First-principles data

Task: estimate the PBEsol ΔSCF on r2SCAN+rVV10 geometries result for a surface Co atom (bonded to 9 Co, and to Zn of the adsorbate; level with the adsorbate-free surface's top heavy atom; one of 3 alike) beside the adsorbed product of the step ZnEt* → Zn* + Et* (earlier: ZnEt2 dissociates at its bond to Et) on clean Co(0001) (adsorbed at an areal density of 1.19/nm²) (remark: its lab check passed, but had no case like this; the product may have lower forms; about the mean of a spin-split line).
Answer: core-level Co 2p3/2 binding-energy shift (relative to the substrate's own line) -0.16 eV

Task: estimate the r2SCAN ΔSCF on r2SCAN+rVV10 geometries result for a surface Co atom (bonded to 7 Si, and to W of the adsorbate; 0.4 Å below the adsorbate-free surface's top heavy atom) beside intact adsorbed WCl5 on bare CoSi2(111), ending in a Si-Co-Si trilayer (coverage 0.91 per nm²) (remark: its lab check passed, but had no case like this; may be in another magnetic state; at best metastable, as a reacted form is lower).
Answer: core-level Co 2p3/2 binding-energy shift (relative to the substrate's own line) -0.05 eV, initial-state part of the Co 2p3/2 shift (relative to the substrate's own line) 0.51 eV and final-state (screening) part of the Co 2p3/2 shift (relative to the substrate's own line) -0.56 eV